Formula  Space group  System  Theory  Remark  Result
TiMoAl2  Imm2  (010) surface, 12.6 Å film  OFR2  -  density of states within about 0.2 eV of the Fermi level 0.692 states/eV per atom
AlInAg₂Sc₄  R-3m, No. 166  neutral Ag-on-Sc antisite (next to 4 Ag, 3 Al, 1 In and 6 Sc), 32-atom cell  r²SCAN+SOC  -  density of states within about 0.4 eV of the Fermi level 0.708 states/eV per atom
beta-molybdenum diboride  R-3m, No. 166  Cl substitutional on B (site 2 of 2), 1 in 16  HSE06  doubtful: it includes the strain energy of another functional's geometry  substitution energy 9.83 eV
Hg₂MgSTe₂  P1, No. 1  -  PBEsol  -  bulk modulus 44 GPa
PtTi₆Ge₂  P-62m, No. 189  -  PBEsol  without LO-TO splitting  highest zone-center phonon 304 cm⁻¹
GaAgBr₂I₂  P1, No. 1  neutral Ga-on-Ag antisite, 30-atom cell  HSE06  -  theoretical widest gap near the Fermi level 3.498 eV; theoretical gap between filled and empty levels 3.498 eV
In2SbSe  P4/mmm  (110) surface, 5.9 Å film  PBEsol  doubtful  work function 4.74 eV
Ga₂CoTi  -  (001) thin film, about 9 Å thick (on the ordered crystal's own axes), with In for the outermost Ga  PBEsol  -  density of states within about 0.2 eV of the Fermi level 0.510 states/eV per atom
L12 Ir₃Ti  -  Zr substitutional on Ti, 1 in 8  SevenNet-0 (machine-learned potential)  -  substitution energy 0.24 eV
TaHfS₂Se₂  C2/m, No. 12  nanosheet, 1 layer  rVV10  -  cleavage energy 0.43 J/m²
Ir₂SbAsS₂  P2₁, No. 4  -  HSE06  -  theoretical band gap 2.14 eV
MgSc4PtCu2  R-3m  (10-10) surface, 6.7 Å film  HISS  -  work function 3.38 eV
TaW3S7Te  P3m1  -  r²SCAN+SOC  -  density of states within about 0.4 eV of the Fermi level 0.198 states/eV per atom
SnRh₃  P6₃/mmc, No. 194  (10-10) slab, 9.6 Å film  HSE06  doubtful: it includes the strain energy of another functional's geometry  surface energy 1.51 J/m²
wurtzite zinc sulfide  P6₃mc, No. 186  Bi substitutional on Zn, 1 in 18  AM05  -  net spin moment of the cell 0.978 μB; largest spin moment on one atom 0.349 μB
ordered CdS₀.₂₅Se₀.₇₅  C2/m, No. 12  (010) slab, 7.9 Å film  PBEsol  -  surface energy 0.55 J/m²
VMgO₃  Cmcm, No. 63  (110) slab, 9.3 Å film  HSE06  -  ionization energy 5.79 eV
WFe4Zn  F-43m  neutral Zn vacancy, 24-atom cell  AM05  -  density of states within about 0.4 eV of the Fermi level 0.907 states/eV per atom; spin polarisation near the Fermi level -4.16 %; net spin moment of the cell 24.56 μB; largest spin moment on one atom 1.788 μB
Mo₄W₂Nb₃  P-3m1, No. 164  (10-10) slab, 7.8 Å film  HSE06  -  theoretical band gap 0.00 eV
Hf₂N₂Se  P6₃/mmc, No. 194  -  HSE06  -  theoretical smallest direct gap 2.833 eV
Ni4ZnAl3  P4/mmm  (110) surface, 4.0 Å film  HSE06  -  theoretical band gap 0.00 eV
ScYCSe  R3m, No. 160  (11-20) slab, 5.4 Å film  LDA  -  theoretical smallest direct gap 0.645 eV
CoLa₂Ba₂Te₂O₁₂  R-3, No. 148  neutral vacant O site (next to 1 Te), 38-atom cell  r2SCAN  -  net spin moment of the cell 6 μB; largest spin moment on one atom 2.632 μB
Zr5Zn  P4/mmm  In substituting for Zn, 25% In  PBEsol  -  density of states within about 0.4 eV of the Fermi level 1.126 states/eV per atom
AlZnLa  Pnma, No. 62  (110) slab, 7.9 Å film  r2SCAN  -  density of states within about 0.2 eV of the Fermi level 0.689 states/eV per atom
WSn3S4Se4  Cm  neutral S vacancy (site 2 of 3), 24-atom cell  r2SCAN  -  largest shift of a host atom 0.718 Å
BeZn4S5  R3m  -  HISS  -  theoretical smallest direct gap 4.191 eV; hole mass (harmonic mean over directions) 0.450 m_e
W₂ZrHfC₄  C2/m, No. 12  neutral Zr-on-W antisite, 32-atom cell  r2SCAN  -  mean outward shift of the defect site's first shell of neighbours 0.057 Å; largest shift of a host atom 0.067 Å
MoWNb₂Se₈  P3m1, No. 156  Cr substitutional on Nb (site 1 of 2), 1 in 8  r2SCAN  -  density of states within about 0.4 eV of the Fermi level 0.199 states/eV per atom; spin polarisation near the Fermi level -34.89 %; net spin moment of the cell 6.261 μB; largest spin moment on one atom 2.585 μB
Ga₃N₂P  Cmc2₁, No. 36  (110) slab, 10.2 Å film  PBEsol  -  electron affinity 4.13 eV
MoPt4  I4/m  (100) surface, 9.3 Å film  HISS  -  theoretical band gap 0.00 eV
Ga₂AlWHf₂  C2/m, No. 12  -  r2SCAN  -  density of states within about 0.4 eV of the Fermi level 0.504 states/eV per atom; shear modulus (Hill average) 98.84 GPa; Young's modulus (Hill average) 245.2 GPa; energy of mixing from Hf2WAl3 and Hf2WGa3 in the R-3m structure -9.976 meV/atom; Poisson's ratio (Hill average) 0.241; longitudinal speed of sound in a polycrystal 5.029 km/s